DFT results

Task: estimate the PBEsol result for calcium ruthenium trioxide [No. 167] (remark: doubtful).
Answer: highest spin moment of any atom 0.000 μB

Task: estimate the SevenNet-l3i5 (machine-learned potential) result for C substituting for O in Sc3ZnO [P63/m] (1 in 6).
Answer: substitution energy E_sub 4.47 eV